With DFT (r2SCAN), we obtain for MnCuAl2 [I4/mmm] a calculated Eg of 0.0 eV.
With r²SCAN+U, we obtain for tetragonal Mg2 O3 V1 [I4/mmm] a calculated Eg of 1.8 eV.